Computed values

Calculations on the Te–Ga complex (Te_As–Ga_As) in zinc-blende GaAs (F-43m, cubic) (charge 0, spin 1/2, about Cs symmetry, nucleus: As with 4 Ga at 2.43 to 2.49 Å, 3.96 Å from the atom with the most spin, mean of 2 alike) with r2SCAN on HSE06 geometries yield a quadrupole coupling eQVzz/h of ⁷⁵As of -21.2 MHz and a net spin on the atom (in its Voronoi cell) of 0.028 electrons.
With r2SCAN on r2SCAN+rVV10 geometries, we obtain for intact adsorbed Zr(NMe2)4 on fluorinated monoclinic HfO2(-111), with 18.3 F per nm² (coverage 0.76 per nm²) (remark: the surface is metastable, as it has a lower form; a bond of the surface opens) a shift of the vacuum level by the adsorbate (relative to the adsorbate-free surface) of -2.12 eV.
Calculations on a rutile TiO₂ supercell (16 formula units) with 1 Dy and 1 Ta substituting for Ti atoms (lowest arrangement found, stress-free, space group Cm) with r2SCAN+rVV10 (remark: not checked against measurements; the rutile cell can't hold a distortion that may lower it) yield a mean bond length of Ti of 1.956 Å, a shortest bond of Ti of 1.858 Å, an effective coordination number of Ti of 5.9, a largest displacement of Ti from its ideal site of 0.12 Å, a mean bond length of Dy of 2.188 Å and a shortest bond of Dy of 2.160 Å.
With rev-vdW-DF2, we obtain for an ordered monolayer of the alcohol C10H5F17O (R-OH → RO* + ½ H2, R = 1H,1H,2H,2H-perfluorodecyl) on bare Ru(0001) (2.65 molecules per nm², 1 per cell) (remark: this kind of calculation missed its lab check; such tilts were far too large) a tilt of the tails from the surface normal of 50 degrees.
Calculations on an O atom (bonded to 1 In, 1 Ga and 2 Zn; 3.91 Å from the defect) at an O vacancy holding one H (charge +1; as H on metal; the missing O was bonded to 2 In and 2 Zn; nearest metals In at 1.9 Å, Zn at 2.0 Å, Zn at 2.2 Å, In at 3.0 Å and Ga at 3.0 Å) in amorphous In-Ga-Zn oxide (In:Ga:Zn = 1:1:4) with DFT (r2SCAN) (remark: such values missed their lab check; a learned potential made the glass) yield a quadrupole coupling C_Q of ¹⁷O of 3.12 MHz and a field-gradient asymmetry η of 0.63.
With PBEsol ΔSCF on r2SCAN+rVV10 geometries, we obtain for a Si atom (bonded to 4 O, and to N of the surface) of intact adsorbed Si(OEt)4 on bare β-Si3N4(0001) (coverage 0.67 per nm²) (remark: not checked against measurements; the surface is metastable, as it has a lower form; partly dissociated, with a bond stretched by over 18%) a core-level Si 2p3/2 binding-energy shift (relative to Si bonded to 4 O in gaseous Si(OEt)4) of 1.05 eV.
Calculations on a free-standing 0.43 nm diameter [2-1-10] nanowire of Al3Ir (P63/mmc) (4 atoms per repeat, as Al3Ir, 300 K, current along the wire) with PBEsol + non-self-consistent spin-orbit coupling on rescaled r2SCAN geometries (remark: not checked against measurements; run without spin, though it may be magnetic) yield a ballistic conductance of 1.85 G₀, a ballistic conductance per cross-sectional area of 1.00 ×10¹⁵ S/m², a ratio to the bulk's ballistic conductance per area of 3.76 and a ratio to the bulk's conductivity (at the same constant relaxation time) of 4.75.
With PBEsol on HSE06 geometries, we obtain for the Si–C complex (Si_Al–C_O) in alpha-Al₂O₃ (charge +2, spin 1/2, about C1 symmetry, nucleus: Al with 5 O at 1.84 to 1.98 Å and 1 C at 2.09 Å, 2.09 Å from the atom with the most spin) (remark: the isotropic part lacks core polarization) an isotropic ²⁷Al hyperfine coupling a of 30.8 MHz and an axial ²⁷Al hyperfine coupling b (A∥ = a + 2b) of 5.85 MHz.
With r2SCAN+rVV10, we obtain for an O atom (bonded to Mo, and to Y of the surface) of intact adsorbed MoO2Cl2 on clean bixbyite Y₂O₃(111) surface (coverage 0.52 per nm²) (remark: partly dissociated, with a bond stretched by over 18%; at best metastable, as a reacted form is lower) a bond length O-Mo of 1.74 Å, a bond length O-Y (to the surface) of 2.38 Å and a height above the adsorbate-free surface's top heavy atom of 1.2 Å.
With PBEsol ΔSCF on r2SCAN+rVV10 geometries, we obtain for a surface Cu atom (bonded to 9 Cu, and to As of the adsorbate; 0.1 Å above the adsorbate-free surface's top heavy atom) beside intact adsorbed AsH2(tBu) on clean (111) surface of copper (coverage 1.14 per nm²) (remark: its lab check passed, but had no case like this) a core-level Cu 2p3/2 binding energy (from the Fermi level, calibrated to one measured line) of 933.02 eV and a core-level Cu 2p3/2 binding-energy shift (relative to the substrate's own line) of 0.21 eV.
Calculations on a freestanding NW (wire axis ∥ [10-10], D = 0.77 nm) of Re (P6₃/mmc, hexagonal) (15 atoms per repeat, 300 K, current along the wire) with PBEsol + non-self-consistent spin-orbit coupling on rescaled r2SCAN geometries (remark: not checked against measurements) yield a ballistic conductance of 2.87 G₀, a ballistic conductance per cross-sectional area of 0.485 ×10¹⁵ S/m², a ratio to the bulk's ballistic conductance per area of 0.498 and a ratio to the bulk's conductivity (at the same constant relaxation time) of 0.189.
Calculations on the H–B complex (Hᵢ–B_N) in h-BN (at the measured lattice, charge 0, spin 1/2, about Cs symmetry, nucleus: B with 1 H at 1.38 Å, 2 N at 1.43 Å and 1 B at 1.69 Å, 1.69 Å from the atom with the most spin) with r2SCAN on HSE06 geometries (remark: in a test radical the isotropic part was over 25% off the all-electron value) yield an isotropic ¹¹B hyperfine coupling a of 130 MHz and an axial ¹¹B hyperfine coupling b (A∥ = a + 2b) of 20.9 MHz.
With HSE06 on r2SCAN geometries, we obtain for carbon on the phosphorus sublattice at the Ga-core 30° Shockley partial dislocation in GaP (F-43m, cubic) (Burgers vector 1/6⟨112⟩, line along ⟨110⟩, glide plane (111), core structure: glide set, with its core atoms paired along the line, one defect per 15.4 Å of line) (remark: not checked against measurements; includes the potential of a charged line, which depends on the cell) a transition level above the bulk valence band (+1/-1, at the core) of 1.12 eV.
Calculations on the band of the C-C stretch of CH bonded to two C and Hf (mixed with the bend of CH bonded to two C and Hf; the higher in wavenumber of 2 such; 4 modes per cell) at the reacting site after the step O-Hf(C5H5)2Cl* + H2O → O-Hf(C5H5)2(OH)* + HCl (earlier: HfCp2Cl2 binds at O-H and loses Cl as HCl) on low-cristobalite SiO₂(101) (single-silanol coverage: 4.9 nm⁻²) (1.6 nm² cell) with DFT (PBEsol) (remark: not checked against measurements; another conformer than in r2SCAN+rVV10; the product may have lower forms; rough, from few k-points) yield an infrared intensity (per cell, summed over both in-plane directions) of 3.5 km/mol.
Calculations on an O atom (neighbours Ga at 1.86 Å (which has 4 O), In at 2.20 Å (6 O), In at 2.30 Å (3 O), In at 2.56 Å (6 O); 5.27 Å from the defect) at an O vacancy holding one H (charge 0; as H on metal; the missing O was bonded to 3 In and 1 Ga; nearest metals Ga at 2.1 Å, In at 2.5 Å, In at 2.7 Å, In at 3.2 Å and In at 3.2 Å) in indium gallium oxide (amorphous, 1 In per 1 Ga) with HSE06 on r2SCAN geometries (remark: a learned potential made the glass; this form is never the stable one in HSE06) yield a net s spin on the atom (in its PAW sphere) of 0.006 electrons and a net p spin on the atom (in its PAW sphere) of 0.049 electrons.
Calculations on the Zn–Ca complex (Zn_Al–Ca_Al) in wurtzite AlN (P6₃mc, hexagonal) (charge 0, spin 1, about C1 symmetry, nucleus: N with 2 Al at 1.86 Å, 1 Zn at 2.04 Å and 1 Ca at 2.20 Å, 3.8 Å from the atom with the most spin) with hybrid DFT (HSE06) yield an isotropic ¹⁴N hyperfine coupling a of 10.8 MHz, an axial ¹⁴N hyperfine coupling b (A∥ = a + 2b) of 17.0 MHz, a quadrupole coupling eQVzz/h of ¹⁴N of 5.41 MHz, a field-gradient asymmetry η of 0.06, a net spin on the atom (in its Voronoi cell) of 0.729 electrons and a net s spin on the atom (in its PAW sphere) of 0.017 electrons.